DFT results

Hf5In (P-62m, #189) by mBEEF → volume 21.3 Å³/atom